Simulation summary

Nb at the coincidence interface of Ru(0001) with bcc Ta(110), one solute atom per 0.76 nm², matched at 6:5 surface cells, rotated by 19.5°, Ta strained by 0.2% and -1.8%; DFT (r2SCAN) (remark: not checked against measurements; an idealized interface, with no sites tried inside the Ta; the conductor would break within itself first); free-surface segregation energy E_seg (substitutional site in bulk Ru → Ta fracture surface, negative if bound): 1.58 eV
Ag at the Σ13 (31-40)[0001] symmetric tilt grain boundary in hcp Ru, one solute atom per 0.83 nm²; DFT (r2SCAN) (remark: not checked against measurements; the host has moments that may be an artifact); E(solute at its most stable site on either fracture surface) − E(solute on a substitutional site in bulk Ru): -2.58 eV
Ag at the Ru(0001)/Si-terminated 3C-SiC(111) coincidence interface, A = 0.76 nm² per solute, coincidence lattice of 4:3 surface meshes, azimuthal rotation 30°, SiC strained by 1.4% and 1.4%; DFT (r2SCAN) (remark: not checked against measurements; an idealized interface, with no sites tried inside the SiC); ΔE_seg (free surface) for a solute moving from a bulk Ru substitutional site onto the Ru fracture surface, negative if bound: -1.78 eV
sulfur segregated at the Ru(0001)∥N-terminated wz-AlN(000-1) coincidence interface, A = 0.76 nm² per solute, coincidence lattice of 4:3 surface meshes, azimuthal rotation 30°, AlN strained by 0.5% and 0.5%; DFT (r2SCAN) (remark: not checked against measurements; an idealized interface, with no sites tried inside the AlN; includes a transfer of charge that parted faces wouldn't have); surface segregation energy, substitutional solute in bulk Ru to the AlN fracture surface, negative if bound: -2.95 eV